## NaTiO₄B [Pnma]
DFT (r2SCAN) results
high-frequency dielectric constant: 3.83
frequency of the lowest-lying optic mode at the zone centre: -9 1/cm
maximum zone-center phonon frequency with LO-TO splitting: 1362 1/cm

## thallium fluoride (TlF) [P4/nmm]
DFT (r2SCAN) results
high-frequency dielectric constant: 4.47

## byströmite (magnesium antimonate)
DFT (r2SCAN) results
high-frequency dielectric constant: 3.82
frequency of the lowest-lying optic mode at the zone centre: 114 1/cm
maximum zone-center phonon frequency with LO-TO splitting: 799 1/cm
average polar-mode frequency ⟨ω⟩: 340 1/cm

## LiAg2AlF6 [Fm-3m]
DFT (r2SCAN) results
high-frequency dielectric constant: 2.62
frequency of the lowest-lying optic mode at the zone centre: -70 1/cm
maximum zone-center phonon frequency with LO-TO splitting: 657 1/cm